DFT results

| formula | space group | case | method | semilocal electron affinity [eV] | semilocal ionisation energy [eV] |
|---|---|---|---|---|---|
| PbCd2F6 | P-31m | (11-20) surface | r2SCAN+rVV10 | 3.23 | 7.04 |